Simulation summary

NbV3Mo4 [P4/mmm] by r2SCAN meta-GGA -> bulk elastic modulus 233 GPa
RbK2TlI4 [P2/m] by r2SCAN meta-GGA -> Eg (r2SCAN, no SOC) 3.91 eV